Relaxed structures from a DFT study of interstitial C at the Frank partial of interstitial type in C (Fd-3m)

They can include metastable forms and reference structures, such as a clean host or a free molecule. Learned potentials proposed many of the starting structures, and made any amorphous part.

The defect in the dipole's cell (C625, charge +2), relaxed in r2SCAN:
625
Lattice="13.1884 -13.3421 0.0001 13.2961 13.3421 0.0001 0 0 10.0687" pbc="T T T"
C 16.677 -8.148 0.003
C 16.712 -6.616 0.022
C 12.287 -6.453 0.005
C 18.198 -6.262 0.046
C 9.328 -6.072 0.002
C 13.771 -5.944 0.013
C 9.311 -4.505 0.021
C 13.784 -4.399 0.028
C 10.792 -3.912 0.033
C 15.294 -3.914 0.038
C 21.326 -2.564 0.017
C 15.295 -2.335 0.05
C 16.716 -0.16 0.02
C 13.785 0.28 0.045
C 13.794 1.845 0.037
C 18.252 2.056 0.027
C 15.292 2.392 0.017
C 15.297 3.951 0.007
C 12.328 4.432 0.031
C 12.347 5.969 0.016
C 9.42 6.609 0.038
C 9.46 8.131 0.026
C 10.935 8.541 0.003
C 18.245 -4.687 0.063
C 19.747 -4.412 0.107
C 19.854 -2.887 0.123
C 10.778 -2.343 0.059
C 7.777 -1.943 0.074
C 12.285 -1.807 0.055
C 16.801 -1.8 0.069
C 12.287 -0.24 0.07
C 9.31 1.921 0.112
C 10.808 2.392 0.076
C 6.365 2.74 0.089
C 10.836 3.954 0.053
C 6.424 4.317 0.07
C 7.902 4.675 0.069
C 7.939 6.226 0.058
C 9.318 0.306 0.174
C 7.845 -0.164 0.285
C 5.33 -0.899 1.01
C 3.876 -0.718 1.081
C 3.864 0.717 1.103
C 20.789 0.898 1.15
C 12.997 -12.574 1.192
C 15.845 -10.578 1.214
C 11.58 -10.528 1.219
C 13.005 -10.003 1.223
C 8.626 -8.702 1.233
C 13.013 -8.486 1.241
C 10.087 -8.069 1.242
C 14.477 -8.002 1.25
C 7.132 -6.303 1.241
C 7.115 -4.747 1.242
C 4.124 -3.13 1.192
C 23.477 -2.765 1.247
C 5.55 -2.386 1.182
C 23.598 -1.263 1.207
C 22.266 -0.721 1.193
C 22.243 0.719 1.183
C 2.53 1.264 1.158
C 24.91 1.277 1.2
C 20.538 2.391 1.218
C 4.153 3.118 1.228
C 21.976 3.14 1.222
C 18.981 4.768 1.24
C 18.97 6.322 1.237
C 16.031 6.562 1.242
C 16.018 8.089 1.227
C 13.102 8.504 1.242
C 17.475 8.715 1.216
C 13.111 10.017 1.223
C 14.529 10.543 1.203
C 14.496 12.078 1.172
C 13.117 12.587 1.191
C 17.394 -8.722 1.26
C 18.922 -6.857 1.311
C 10.071 -6.536 1.257
C 14.499 -6.476 1.268
C 11.545 -5.959 1.267
C 15.988 -6.04 1.281
C 20.447 -4.982 1.336
C 16.019 -4.479 1.296
C 11.54 -4.411 1.285
C 17.513 -4.062 1.312
C 8.565 -4.035 1.283
C 13.038 -3.882 1.292
C 21.994 -3.14 1.277
C 8.532 -2.417 1.321
C 17.553 -2.434 1.344
C 13.036 -2.326 1.307
C 10.03 -1.83 1.329
C 14.545 -1.812 1.309
C 14.522 -0.237 1.305
C 11.544 0.281 1.346
C 15.99 0.314 1.292
C 11.548 1.853 1.328
C 16.026 1.898 1.287
C 13.051 2.361 1.302
C 17.517 2.513 1.282
C 13.066 3.913 1.287
C 8.619 4.083 1.332
C 17.516 4.086 1.265
C 14.555 4.445 1.269
C 10.107 4.505 1.311
C 5.698 4.932 1.307
C 14.559 5.987 1.256
C 10.138 6.05 1.295
C 11.62 6.493 1.276
C 7.215 6.823 1.325
C 11.645 8.013 1.26
C 8.744 8.702 1.29
C 10.052 -0.233 1.389
C 7.079 2.093 1.416
C 8.576 2.496 1.365
C 19.049 -2.073 1.502
C 7.114 0.437 1.659
C 19.133 -0.517 2.096
C 5.729 -0.064 2.159
C 4.633 1.05 2.349
C 13.669 -12.06 2.448
C 3.36 -2.724 2.44
C 3.252 -1.238 2.372
C 1.863 -0.748 2.415
C 20.431 0.039 2.376
C 1.853 0.761 2.423
C 13.708 -10.521 2.475
C 10.859 -10.034 2.483
C 15.152 -10.04 2.48
C 10.832 -8.529 2.498
C 15.192 -8.539 2.504
C 16.675 -8.146 2.519
C 12.285 -7.982 2.505
C 7.864 -6.742 2.502
C 16.708 -6.615 2.539
C 12.285 -6.455 2.522
C 9.328 -6.072 2.519
C 13.766 -5.948 2.53
C 9.311 -4.505 2.538
C 13.778 -4.405 2.547
C 6.38 -4.316 2.488
C 10.792 -3.913 2.55
C 6.322 -2.757 2.475
C 21.276 -2.535 2.536
C 21.519 -1.064 2.454
C 24.265 -0.753 2.463
C 18.139 0.327 2.549
C 24.246 0.758 2.46
C 22.853 1.244 2.451
C 18.285 1.991 2.535
C 15.287 2.393 2.544
C 4.859 2.522 2.479
C 22.74 2.732 2.476
C 19.765 2.765 2.489
C 15.294 3.955 2.53
C 19.716 4.33 2.494
C 12.327 4.432 2.547
C 16.775 4.552 2.518
C 21.18 5.06 2.495
C 12.347 5.969 2.532
C 16.77 6.105 2.504
C 13.821 6.48 2.515
C 18.237 6.761 2.493
C 13.826 8.002 2.499
C 9.454 8.139 2.543
C 18.218 8.296 2.482
C 10.931 8.544 2.52
C 15.273 8.548 2.483
C 10.973 10.044 2.503
C 15.248 10.049 2.462
C 12.41 10.534 2.483
C 12.446 12.072 2.458
C 18.191 -6.248 2.562
C 18.225 -4.676 2.578
C 19.707 -4.341 2.61
C 15.279 -3.928 2.557
C 15.293 -2.357 2.571
C 10.778 -2.344 2.575
C 7.777 -1.943 2.591
C 16.798 -1.87 2.588
C 12.284 -1.809 2.572
C 12.284 -0.241 2.588
C 16.743 -0.242 2.56
C 13.777 0.277 2.568
C 13.79 1.845 2.559
C 9.309 1.92 2.627
C 10.807 2.392 2.591
C 6.365 2.741 2.605
C 10.835 3.954 2.569
C 6.422 4.319 2.586
C 7.9 4.678 2.585
C 7.934 6.234 2.574
C 9.416 6.614 2.554
C 19.778 -2.771 2.658
C 9.317 0.306 2.689
C 7.845 -0.164 2.8
C 5.33 -0.898 3.527
C 3.876 -0.718 3.598
C 3.864 0.717 3.62
C 12.995 -12.574 3.71
C 15.845 -10.579 3.731
C 11.58 -10.529 3.737
C 13.004 -10.004 3.74
C 4.124 -3.129 3.709
C 5.55 -2.386 3.699
C 23.595 -1.262 3.726
C 22.263 -0.723 3.715
C 22.225 0.715 3.704
C 20.765 0.88 3.659
C 2.53 1.264 3.675
C 24.906 1.276 3.72
C 20.532 2.379 3.734
C 4.153 3.118 3.744
C 21.973 3.135 3.741
C 16.016 8.092 3.744
C 17.474 8.716 3.733
C 13.111 10.017 3.739
C 14.528 10.543 3.719
C 14.496 12.078 3.689
C 13.115 12.587 3.708
C 8.625 -8.705 3.751
C 17.393 -8.723 3.776
C 13.012 -8.488 3.759
C 10.086 -8.071 3.76
C 14.475 -8.005 3.767
C 18.917 -6.854 3.824
C 10.069 -6.537 3.775
C 14.495 -6.48 3.786
C 7.132 -6.304 3.758
C 11.543 -5.961 3.785
C 15.983 -6.046 3.799
C 20.431 -4.957 3.841
C 7.115 -4.747 3.759
C 16.008 -4.49 3.816
C 11.537 -4.413 3.803
C 17.5 -4.075 3.837
C 8.565 -4.035 3.8
C 13.032 -3.886 3.809
C 21.977 -3.133 3.787
C 23.468 -2.763 3.762
C 8.531 -2.418 3.837
C 13.031 -2.331 3.824
C 10.028 -1.831 3.845
C 14.538 -1.823 3.825
C 14.516 -0.247 3.819
C 15.997 0.284 3.812
C 11.544 1.854 3.844
C 16.031 1.879 3.796
C 13.044 2.362 3.818
C 17.53 2.473 3.788
C 13.062 3.915 3.804
C 8.618 4.082 3.846
C 17.52 4.078 3.77
C 14.551 4.45 3.786
C 10.106 4.504 3.826
C 18.982 4.766 3.756
C 5.697 4.933 3.822
C 14.557 5.99 3.773
C 10.138 6.051 3.809
C 18.97 6.322 3.753
C 11.619 6.493 3.791
C 16.028 6.568 3.759
C 7.207 6.834 3.832
C 11.645 8.014 3.775
C 13.102 8.504 3.757
C 8.734 8.709 3.801
C 17.533 -2.461 3.879
C 10.048 -0.233 3.905
C 11.536 0.28 3.862
C 7.079 2.093 3.932
C 8.576 2.495 3.88
C 19.033 -2.096 4.047
C 7.114 0.436 4.176
C 19.066 -0.508 4.592
C 5.729 -0.064 4.676
C 3.252 -1.238 4.889
C 1.863 -0.748 4.932
C 20.379 0.009 4.894
C 1.853 0.761 4.94
C 4.633 1.05 4.866
C 13.669 -12.061 4.965
C 13.708 -10.522 4.993
C 10.857 -10.037 5
C 15.152 -10.041 4.997
C 10.831 -8.531 5.015
C 15.191 -8.541 5.021
C 16.674 -8.15 5.036
C 12.283 -7.985 5.022
C 7.864 -6.742 5.019
C 12.283 -6.458 5.04
C 9.327 -6.073 5.036
C 13.763 -5.952 5.048
C 6.38 -4.316 5.005
C 6.322 -2.757 4.992
C 3.36 -2.724 4.957
C 21.499 -1.077 4.969
C 24.263 -0.754 4.981
C 24.237 0.756 4.978
C 22.837 1.238 4.973
C 18.255 2.022 5.047
C 15.279 2.394 5.05
C 4.859 2.521 4.996
C 22.737 2.728 4.995
C 19.759 2.762 5.006
C 15.29 3.956 5.039
C 19.717 4.33 5.01
C 16.772 4.553 5.024
C 21.179 5.06 5.012
C 12.346 5.969 5.048
C 16.768 6.106 5.015
C 13.82 6.481 5.031
C 18.237 6.761 5.009
C 13.826 8.003 5.016
C 18.218 8.297 4.998
C 10.932 8.542 5.033
C 15.273 8.549 5
C 10.975 10.042 5.015
C 15.247 10.05 4.979
C 12.41 10.533 4.997
C 12.445 12.072 4.975
C 16.706 -6.621 5.056
C 18.19 -6.257 5.078
C 18.223 -4.692 5.094
C 9.31 -4.506 5.055
C 13.773 -4.411 5.065
C 19.709 -4.362 5.121
C 10.789 -3.915 5.067
C 15.27 -3.937 5.075
C 21.275 -2.548 5.052
C 15.279 -2.367 5.09
C 10.774 -2.345 5.092
C 7.777 -1.943 5.108
C 16.782 -1.885 5.108
C 12.276 -1.811 5.087
C 12.273 -0.242 5.1
C 16.68 -0.237 5.087
C 13.756 0.274 5.077
C 13.781 1.845 5.069
C 9.308 1.92 5.144
C 10.806 2.392 5.108
C 6.365 2.74 5.121
C 10.834 3.954 5.085
C 6.422 4.316 5.101
C 12.326 4.432 5.064
C 7.901 4.675 5.095
C 7.935 6.227 5.082
C 9.417 6.611 5.065
C 9.455 8.135 5.052
C 19.776 -2.793 5.186
C 9.316 0.306 5.206
C 7.845 -0.164 5.318
C 18.064 0.359 5.34
C 5.33 -0.899 6.044
C 3.876 -0.719 6.115
C 3.864 0.717 6.138
C 12.994 -12.575 6.225
C 15.845 -10.58 6.249
C 4.124 -3.129 6.226
C 5.55 -2.386 6.216
C 23.59 -1.266 6.24
C 22.252 -0.733 6.231
C 22.202 0.705 6.22
C 20.723 0.849 6.205
C 2.53 1.263 6.192
C 24.906 1.275 6.234
C 20.527 2.37 6.249
C 14.529 10.543 6.236
C 14.495 12.077 6.206
C 13.115 12.586 6.225
C 11.579 -10.53 6.254
C 13.003 -10.005 6.257
C 8.623 -8.707 6.267
C 17.393 -8.726 6.293
C 13.011 -8.489 6.276
C 10.085 -8.072 6.277
C 14.474 -8.007 6.285
C 18.921 -6.868 6.337
C 10.069 -6.538 6.292
C 14.494 -6.483 6.304
C 7.132 -6.303 6.274
C 15.981 -6.051 6.317
C 11.542 -5.962 6.302
C 20.451 -5.011 6.337
C 7.115 -4.747 6.276
C 16.007 -4.498 6.333
C 11.535 -4.415 6.321
C 8.565 -4.035 6.317
C 13.028 -3.888 6.327
C 22 -3.151 6.294
C 23.479 -2.77 6.273
C 13.021 -2.333 6.34
C 14.514 -1.824 6.335
C 14.473 -0.244 6.329
C 15.903 0.282 6.299
C 16.002 1.895 6.3
C 13.043 2.362 6.335
C 17.514 2.532 6.28
C 4.152 3.116 6.261
C 21.971 3.13 6.254
C 13.062 3.915 6.32
C 17.509 4.095 6.28
C 14.551 4.449 6.301
C 10.106 4.504 6.343
C 18.98 4.77 6.269
C 5.697 4.926 6.338
C 10.139 6.049 6.325
C 14.557 5.989 6.289
C 18.97 6.324 6.269
C 11.62 6.493 6.307
C 16.029 6.565 6.275
C 7.218 6.807 6.335
C 11.646 8.012 6.291
C 16.017 8.09 6.261
C 13.102 8.503 6.274
C 8.747 8.691 6.31
C 17.474 8.716 6.25
C 13.112 10.017 6.255
C 17.499 -4.092 6.351
C 17.539 -2.489 6.387
C 8.531 -2.417 6.355
C 10.027 -1.83 6.364
C 10.048 -0.233 6.424
C 11.535 0.281 6.38
C 11.543 1.854 6.362
C 7.079 2.092 6.449
C 8.576 2.495 6.397
C 8.619 4.081 6.363
C 19.082 -2.187 6.54
C 7.115 0.436 6.693
C 18.101 0.343 7.014
C 5.729 -0.064 7.193
C 3.252 -1.238 7.406
C 1.863 -0.749 7.449
C 19.098 -0.698 7.371
C 4.633 1.05 7.383
C 13.669 -12.061 7.481
C 13.708 -10.522 7.51
C 10.856 -10.037 7.516
C 15.152 -10.042 7.514
C 10.831 -8.531 7.532
C 15.191 -8.541 7.539
C 12.284 -7.984 7.539
C 7.864 -6.742 7.535
C 6.38 -4.316 7.522
C 6.322 -2.757 7.51
C 3.36 -2.724 7.474
C 21.511 -1.092 7.5
C 24.261 -0.756 7.496
C 16.705 -0.222 7.477
C 20.406 -0.006 7.453
C 1.853 0.76 7.457
C 24.24 0.755 7.488
C 22.843 1.237 7.481
C 18.284 1.999 7.48
C 4.859 2.52 7.513
C 22.736 2.727 7.508
C 19.76 2.763 7.504
C 19.716 4.33 7.521
C 16.772 4.554 7.542
C 21.178 5.06 7.527
C 16.768 6.105 7.536
C 13.821 6.48 7.549
C 18.236 6.761 7.526
C 13.826 8.002 7.533
C 18.217 8.296 7.516
C 15.273 8.547 7.518
C 10.98 10.039 7.532
C 15.247 10.049 7.496
C 12.412 10.531 7.514
C 12.444 12.071 7.491
C 16.675 -8.153 7.554
C 16.709 -6.624 7.573
C 12.284 -6.456 7.557
C 18.194 -6.275 7.594
C 9.327 -6.073 7.553
C 13.766 -5.949 7.566
C 18.243 -4.716 7.599
C 9.31 -4.506 7.573
C 19.757 -4.464 7.596
C 13.776 -4.407 7.584
C 10.79 -3.914 7.585
C 15.278 -3.928 7.588
C 19.851 -2.986 7.625
C 21.327 -2.591 7.555
C 15.266 -2.356 7.59
C 10.775 -2.344 7.611
C 7.777 -1.943 7.626
C 12.277 -1.809 7.607
C 16.742 -1.849 7.565
C 12.274 -0.24 7.625
C 13.757 0.277 7.598
C 13.782 1.847 7.589
C 10.807 2.392 7.626
C 15.279 2.397 7.564
C 6.365 2.739 7.64
C 10.835 3.954 7.603
C 15.29 3.957 7.557
C 6.424 4.315 7.619
C 12.327 4.432 7.582
C 7.903 4.673 7.616
C 12.347 5.969 7.566
C 7.94 6.222 7.602
C 9.42 6.607 7.585
C 9.462 8.128 7.57
C 10.936 8.539 7.551
C 9.317 0.306 7.725
C 9.309 1.921 7.663
C 7.845 -0.164 7.836
C 5.33 -0.899 8.562
C 3.876 -0.719 8.632
C 12.996 -12.575 8.741
C 4.124 -3.13 8.744
C 5.55 -2.386 8.733
C 18.796 -1.264 8.749
C 3.864 0.717 8.655
C 22.235 0.711 8.732
C 20.778 0.881 8.708
C 2.53 1.264 8.709
C 24.908 1.276 8.749
C 14.496 12.077 8.723
C 13.116 12.586 8.741
C 15.845 -10.58 8.766
C 11.58 -10.529 8.77
C 13.005 -10.003 8.774
C 8.624 -8.704 8.784
C 17.394 -8.725 8.811
C 13.013 -8.486 8.793
C 10.086 -8.07 8.793
C 14.479 -8.002 8.802
C 10.069 -6.537 8.809
C 14.501 -6.473 8.821
C 7.132 -6.304 8.791
C 11.544 -5.959 8.819
C 15.998 -6.043 8.833
C 7.115 -4.747 8.793
C 16.031 -4.465 8.847
C 11.538 -4.412 8.838
C 8.565 -4.035 8.835
C 13.035 -3.883 8.844
C 22.014 -3.155 8.817
C 23.487 -2.772 8.795
C 23.597 -1.267 8.764
C 22.263 -0.732 8.752
C 14.521 -0.238 8.836
C 16.004 0.312 8.798
C 16.031 1.89 8.808
C 20.524 2.38 8.76
C 17.527 2.475 8.781
C 4.153 3.116 8.779
C 21.97 3.136 8.77
C 13.064 3.914 8.839
C 17.521 4.075 8.788
C 14.553 4.448 8.82
C 18.982 4.765 8.784
C 10.14 6.048 8.845
C 14.558 5.988 8.808
C 18.97 6.321 8.786
C 11.621 6.492 8.826
C 16.03 6.564 8.794
C 11.647 8.012 8.81
C 16.017 8.09 8.779
C 13.102 8.503 8.792
C 8.754 8.687 8.836
C 17.474 8.715 8.768
C 13.112 10.016 8.774
C 14.529 10.542 8.754
C 18.924 -6.866 8.86
C 20.461 -5.012 8.87
C 17.561 -4.113 8.858
C 19.387 -2.484 8.909
C 8.531 -2.417 8.873
C 13.031 -2.326 8.859
C 17.478 -2.247 8.852
C 10.028 -1.83 8.882
C 14.537 -1.812 8.853
C 10.049 -0.233 8.943
C 11.539 0.281 8.9
C 11.546 1.854 8.881
C 13.047 2.362 8.854
C 8.577 2.495 8.916
C 8.62 4.082 8.882
C 10.107 4.504 8.862
C 5.699 4.926 8.858
C 7.222 6.807 8.869
C 7.08 2.093 8.967
C 7.115 0.436 9.211
C 5.729 -0.064 9.71
C 19.04 -0.26 9.751
C 3.252 -1.238 9.923
C 4.633 1.05 9.901
C 13.669 -12.06 9.998
C 13.709 -10.521 10.027
C 10.858 -10.034 10.033
C 15.153 -10.04 10.031
C 10.832 -8.528 10.049
C 6.38 -4.316 10.04
C 6.322 -2.758 10.027
C 3.36 -2.724 9.991
C 21.494 -1.068 10.011
C 24.268 -0.755 10.014
C 1.863 -0.748 9.966
C 20.415 0.101 9.955
C 1.853 0.761 9.974
C 24.249 0.757 10.008
C 22.856 1.243 9.998
C 4.859 2.521 10.031
C 22.739 2.732 10.024
C 19.761 2.774 10.039
C 19.716 4.332 10.043
C 21.179 5.061 10.045
C 18.237 6.758 10.044
C 18.218 8.295 10.033
C 15.274 8.547 10.036
C 15.247 10.049 10.014
C 12.413 10.532 10.035
C 12.448 12.071 10.009
C 15.193 -8.539 10.056
C 12.286 -7.981 10.056
C 7.864 -6.741 10.053
C 18.058 0.552 10.055
C 16.779 4.539 10.061
C 16.772 6.098 10.051
C 13.822 6.479 10.067
C 13.826 8.002 10.052
C 10.979 10.04 10.055
